amorphous Ga-Zn oxide (Ga:Zn = 1:5), O atom (of those within 4 Å) whose 1s level changes most at an O vacancy holding one H (charge +1) by r2SCAN (remark: such values missed their lab check; a learned potential made the glass; some sites include a lasting rearrangement of the glass) => mean abs(C_Q) of ¹⁷O over 6 sites 4.05 MHz, smallest absolute ¹⁷O quadrupole coupling constant C_Q among 6 sites 2.00 MHz, maximum magnitude of the ¹⁷O quadrupolar coupling constant C_Q over 6 sites 6.14 MHz, 1σ spread in the magnitude of C_Q(¹⁷O) across 6 sites 1.71 MHz
amorphous In-Ga-Zn oxide (In:Ga:Zn = 3:1:1), hydroxyl's O at interstitial H (charge -1; with two electrons trapped on metals) by HSE06 on r2SCAN geometries (remark: such values missed their lab check; a learned potential made the glass; most sites may ionize in a larger cell; most sites include a lasting rearrangement of the glass; most sites are probably less stable than at charge +1) => mean abs(C_Q) of ¹⁷O over 15 sites 6.05 MHz, smallest absolute ¹⁷O quadrupole coupling constant C_Q among 15 sites 3.06 MHz, maximum magnitude of the ¹⁷O quadrupolar coupling constant C_Q over 15 sites 7.64 MHz, 1σ spread in the magnitude of C_Q(¹⁷O) across 15 sites 1.19 MHz, size of the quadrupole coupling C_Q of ¹⁷O (mean over the 5 sites where it's bonded to 2 In) 6.59 MHz, mean absolute ¹⁷O NQCC (C_Q) for the 3 sites with a first coordination shell of 2 In and 1 Zn 5.07 MHz